WC run on tetragonal In5ZnCa [#123], Sn_Zn, 1 out of 4 (remark: doubtful: it includes the strain energy of another functional's geometry) finished: substitution energy = 0.24 eV
HSE06 run on orthorhombic SrSeO3 [#62], (100) face, 6.2-Å-thick slab finished: mean distance to the nearest neighbour = 1.871 Å, distance between the film's outermost nuclei = 4.543 Å, shortest distance between two atoms = 1.667 Å
LDA run on orthorhombic PdRb2P2 [#63], P_Pd⁰, supercell size: 30 atoms, reference: pure elements (remark: doubtful: it includes the strain energy of another functional's geometry) finished: formation energy = 1.83 eV
r²SCAN+rVV10 run on orthorhombic InPd4Sr2As3 [#21], Cd_Pd (site 1 of 3), 1 out of 12 (remark: doubtful: it includes the strain energy of another functional's geometry) finished: substitution energy = 0.52 eV